{"compound": "hydroxylated monoclinic ZrO₂(1̄11) with 4.5 bridging OH nm⁻²", "system": "reaction [C2H5O]* + Ru(tmm)(CO)3 → [C2H5O]Ru(tmm)(CO)2* + CO (Ru(tmm)(CO)3 = tricarbonyl(trimethylenemethane)ruthenium) at a full inhibitor layer of ethanol (bound by EtOH + OH* → C2H5O* + H2O; 4.5 per nm²), 1.33 nm² cell, gas at 10 Pa", "method": "transition-state theory on ωB97M-V//r²SCAN+rVV10", "remark": "not checked against measurements; an unconfirmed saddle; with estimated vibrations", "Arrhenius activation energy at 250 °C, relative to the adsorbed state [eV]": 2.23, "log10 of the first-order rate constant for reaction of the adsorbed species, in s⁻¹, at 250 °C": -8.4, "log10(k_rev/s⁻¹) at 250 °C": 7.7, "log10 γ (γ = reaction probability per collision) at 250 °C": -20.7}
{"compound": "W(110) (clean surface)", "system": "reaction MoO2Cl2 → MoO2Cl* + Cl* at a full inhibitor layer of aniline (bound by aniline → C6H6N* + ½ H2; 2.7 per nm²), less one molecule per cell,, 1.48 nm² cell, gas at 10 Pa", "method": "transition-state theory on optB88-vdW//r²SCAN+rVV10", "remark": "not checked against measurements; with estimated vibrations", "log10 of the first-order rate constant for reaction of the adsorbed species, in s⁻¹, at 400 °C": 9.7}
{"compound": "clean (100) surface of TiN", "system": "reaction GaMe3 → C3H8Ga* + H* (by C-H scission, on the surface's metal atoms; GaMe3 = trimethylgallium) at a full inhibitor layer of aniline (bound by aniline → C6H6N* + ½ H2; 4.5 per nm²), 1.78 nm² cell", "method": "r²SCAN+rVV10", "remark": "not checked against measurements; other bonds change too", "energy change of reaction from isolated reactants to adsorbed products [eV]": 1.28}
{"compound": "amorphous WO₃ slab with a surface OH density of 4.1 per nm², modeling the native oxide on tungsten", "system": "reaction Ru(chd)(CO)3 → C9H7O3Ru* + H* (by C-H scission; Ru(chd)(CO)3 = tricarbonyl(1,3-cyclohexadiene)ruthenium), 1.46 nm² cell, gas at 10 Pa", "method": "transition-state theory on optB88-vdW//r²SCAN+rVV10", "remark": "r2SCAN+rVV10 missed its lab check on sticking probabilities; a by-product's leaving isn't counted; a higher saddle may lie on the way; an unconfirmed saddle; an upper limit; one patch of a glass that a learned potential made; other bonds change too; the product can fall back, so it assumes a further step that takes 1 s; the product isn't quite the equation's; with estimated vibrations", "log10 of the net rate per site in s⁻¹ at 150 °C, for this reaction in the absence of competing ones": -20.5, "log10 of the net rate per site in s⁻¹ at 250 °C, for this reaction in the absence of competing ones": -19.4, "log10 of the net rate per site in s⁻¹ at 350 °C, for this reaction in the absence of competing ones": -18.7, "log10 of the net rate per site in s⁻¹ at 450 °C, for this reaction in the absence of competing ones": -18.2}
{"compound": "bare Ru(0001)", "system": "HfCl4 adsorbed on a full inhibitor layer of acetone (bound by acetone → C3H5O* + ½ H2; 4.4 per nm²), less one molecule per cell,, 1.57 nm² cell, gas at 10 Pa", "method": "transition-state theory on r²SCAN+rVV10", "remark": "not checked against measurements; with estimated vibrations", "log10 of the equilibrium fractional coverage by the intact molecule at 250 °C, ignoring reactions": -0.8}
{"compound": "a-HfO₂ (F coverage: 6.7 nm⁻²)", "system": "reaction [C4H9S]* + Ru(tmm)(CO)3 → [C4H9S]Ru(tmm)(CO)2* + CO (Ru(tmm)(CO)3 = tricarbonyl(trimethylenemethane)ruthenium) at a full inhibitor layer of butanethiol (bound by BuSH + F* → C4H9S* + HF; 4.2 per nm²), 1.19 nm² cell", "method": "r²SCAN+rVV10", "remark": "not checked against measurements; an unconfirmed saddle; one patch of a glass that a learned potential made; the slab has a lower form", "TS energy relative to separated reactants [eV]": 1.63, "activation barrier from the adsorbed state [eV]": 2.32}
{"compound": "H-terminated Si₀.₅Ge₀.₅(100)-(2×1) (one H per dimer atom)", "system": "Si3H8 adsorbed, 1.22 nm² cell", "method": "r²SCAN+rVV10", "remark": "one random arrangement of the alloy", "difference in cell dipole moment, after minus before adsorption (positive if its positive end points outward) [e Å]": -0.03, "vibrational zero-point term in the adsorption energy [eV]": 0.03, "ΔS_ads^harm at 250 °C, 1 bar [J/(mol K)]": -168}
{"compound": "amorphous Al₂O₃ at 7.2 OH·nm⁻² bearing the O-Co(CO)₂* species left when CoCp(CO)2 reacts with O-H* and gives off C5H6", "system": "reaction Co(CO)2* + H2 → Co(CO)(H2)* + CO (with the co-reactant's H-H bond parted), 1.11 nm² cell", "method": "optB88-vdW//r²SCAN+rVV10", "remark": "not checked against measurements; one patch of a glass that a learned potential made; the slab has a lower form", "reaction energy from the separated reactants to the separated products [eV]": 1.51}
{"compound": "hexagonal-phase La₂O₃(0001) hydroxylated to 10.0 OH groups/nm²", "system": "reaction O-H* + Ru(EtCp)2 → O-Ru(EtCp)* + EtCpH (Ru(EtCp)2 = bis(ethylcyclopentadienyl)ruthenium) at a full inhibitor layer of aniline (bound by aniline + OH* → C6H6N* + H2O; 3.3 per nm²), less one molecule per cell,, 1.20 nm² cell, gas at 10 Pa", "method": "transition-state theory on r²SCAN+rVV10", "remark": "not checked against measurements; other bonds change too; the slab has a lower form; the surface has many forms, and lower ones may exist; with estimated vibrations", "log10 of the net rate per site in s⁻¹ at 150 °C, for this reaction in the absence of competing ones": -22.5, "log10 of the net rate per site in s⁻¹ at 250 °C, for this reaction in the absence of competing ones": -18.5, "log10 of the net rate per site in s⁻¹ at 350 °C, for this reaction in the absence of competing ones": -15.8}
{"compound": "bare NiSi(010), in the setting Pnma, whose b is the shortest axis", "system": "reaction Ru(EtCp)2 → Ru(EtCp)* + EtCp* (Ru(EtCp)2 = bis(ethylcyclopentadienyl)ruthenium), 1.13 nm² cell", "method": "r²SCAN+rVV10", "remark": "crowded by its periodic images; the slab has a lower form", "Bader partial charge on the reacting Ru atom in the transition-state structure [e]": -0.02}
{"compound": "bare Co(0001)", "system": "reaction Ru(PhEt)(Et-chd) → Ru(Et-chd)* + PhEt* (Ru(PhEt)(Et-chd) = (1-ethyl-1,4-cyclohexadiene)(ethylbenzene)ruthenium), 1.47 nm² cell", "method": "optB88-vdW//r²SCAN+rVV10", "remark": "r2SCAN+rVV10 missed its lab check on barriers; from a constrained structure, not a true saddle; the adsorbed molecule has a nearly broken bond", "activation barrier from the adsorbed state [eV]": 0.09}
{"compound": "Co native oxide surface model: wurtzite CoO(0001), 5.7 OH/nm², all bridging", "system": "reaction O-H* + Mo(PhEt)2 → O-Mo(PhEt)(PhEt·H)* (Mo(PhEt)2 = bis(ethylbenzene)molybdenum), 1.40 nm² cell, gas at 10 Pa", "method": "transition-state theory on r²SCAN+rVV10", "remark": "this method missed its lab check on sticking probabilities; a lower path may exist; the product can fall back, so it assumes a further step that takes 1 s; with estimated vibrations", "log10 of the net rate per site in s⁻¹ at 150 °C, for this reaction in the absence of competing ones": -12.9, "log10 of the net rate per site in s⁻¹ at 250 °C, for this reaction in the absence of competing ones": -13.2, "log10 of the net rate per site in s⁻¹ at 350 °C, for this reaction in the absence of competing ones": -13.4, "log10 of the net rate per site in s⁻¹ at 450 °C, for this reaction in the absence of competing ones": -13.5}